| Compound | Case | Method | Remark | Result |
|---|---|---|---|---|
| GaAs (F-43m) at 6.25% Zn occupancy of the Ga site (1.4×10²¹ Zn atoms per cm³) | periodic dopants in charge state q = 0, undoped lattice parameters from r2SCAN, w/o SOC | LAK on r2SCAN geometries | the same calculation in HSE06 missed its lab check | blue shift of the absorption edge 0.586 eV; optical effective mass of holes m*_opt 0.457 mₑ; ħω_p 2.04 eV |
| arsenic-doped germanium (Fd-3m) with a substitutional dopant concentration of 3.4×10²⁰ cm⁻³ (0.781 at.%) | regularly spaced neutral dopants, constrained to the pristine r2SCAN cell, no SO coupling, CBM assigned to the L point | HSE06 on r2SCAN geometries | this method missed its lab check; the sampled k-points may miss some valleys | increase in the optical gap ΔEg,opt (undoped host, equal electron density in jellium) 0.345 eV; optical effective mass of the undoped host with the same number of electrons added in a jellium background 0.145 mₑ; unscreened plasma energy ħω_p of the undoped host at the same electron density in jellium 1.80 eV |
| InAs (F-43m) at 6.25% Ge occupancy of the In site (1.1×10²¹ Ge atoms per cm³) | periodically repeated neutral impurity, at the pure host's r2SCAN+rVV10 lattice constants, SOC not included | r2SCAN | the same calculation in HSE06 missed its lab check; the sampled k-points may miss some valleys | increase in the optical gap ΔEg,opt (undoped host, equal electron density in jellium) 1.555 eV; optical effective mass of the undoped host with the same number of electrons added in a jellium background 0.256 mₑ; unscreened plasma energy ħω_p of the undoped host at the same electron density in jellium 2.45 eV |
| bismuth-doped germanium (Fd-3m) with a substitutional dopant concentration of 6.8×10²⁰ cm⁻³ (1.56 at.%) | regularly spaced neutral dopants, constrained to the pristine r2SCAN cell, no SO coupling, CBM assigned to the L point | r2SCAN | the same calculation in HSE06 missed its lab check | shift of the absorption onset to higher energy on filling the rigid bands of the undoped host with as many electrons 0.504 eV; optical effective mass of the undoped host in the rigid-band approximation at the same electron concentration 0.167 mₑ; unscreened plasma frequency ħω_p (rigid-band model of the undoped host, same electron density) 2.37 eV |
| Ta-doped β-Ga2O3 (C2/m, 1.67% of Ga sites substituted, 6.3×10²⁰ cm⁻³) | neutral impurity under periodic boundary conditions, site surrounded by 6 O, cell held at the undoped r2SCAN lattice, without spin-orbit coupling | TASK on r2SCAN geometries | the same calculation in HSE06 missed its lab check | shift of the absorption onset to higher energy on filling the rigid bands of the undoped host with as many electrons 0.781 eV; optical effective mass of the undoped host in the rigid-band approximation at the same electron concentration 0.406 mₑ; unscreened plasma frequency ħω_p (rigid-band model of the undoped host, same electron density) 1.47 eV |
| InP (F-43m) with Mg on 6.25% of the In sites (1.2×10²¹ cm⁻³) | periodic array of neutral dopants, at the undoped r2SCAN+rVV10 lattice, no spin-orbit coupling | HSE06 on r2SCAN geometries | this method missed its lab check | absorption-edge blueshift of the pristine host in the rigid-band approximation (RBA) at equivalent hole doping 0.536 eV; plasma effective mass of holes (undoped host, rigid bands, same carrier density) 0.522 mₑ; bare plasma energy for the same number of holes in the rigid bands of the undoped host 1.80 eV |
| bulk InP (F-43m) in which 1.56% of the phosphorus sites are occupied by selenium (impurity density 3.1×10²⁰ cm⁻³) | periodically repeated neutral impurity, at the pure host's r2SCAN+rVV10 lattice constants, SOC not included | LAK on r2SCAN geometries | the same calculation in HSE06 missed its lab check; the sampled k-points may miss some valleys | increase in the optical gap ΔEg,opt (undoped host, equal electron density in jellium) 0.806 eV; optical effective mass of the undoped host with the same number of electrons added in a jellium background 0.280 mₑ; unscreened plasma energy ħω_p of the undoped host at the same electron density in jellium 1.23 eV |
| heavily doped InGaZnO4 (R3m) in which 3.1×10²¹ silicon atoms per cm³ replace 25% of the indium atoms | Ga/Zn layer-ordered crystal, periodic neutral dopants, pristine r2SCAN cell, no SOC | HSE06 on r2SCAN geometries | this method missed its lab check | shift of the absorption onset to higher energy on filling the rigid bands of the undoped host with as many electrons 2.012 eV; optical effective mass of the undoped host in the rigid-band approximation at the same electron concentration 0.637 mₑ; unscreened plasma frequency ħω_p (rigid-band model of the undoped host, same electron density) 2.58 eV |
| InAs (F-43m) with Be on 3.12% of the In sites (5.6×10²⁰ cm⁻³) | periodic array of neutral dopants, at the undoped r2SCAN+rVV10 lattice, no spin-orbit coupling | HSE06 on r2SCAN geometries | this method missed its lab check | blue shift of the absorption edge 0.398 eV; optical effective mass of holes m*_opt 0.459 mₑ; ħω_p 1.29 eV |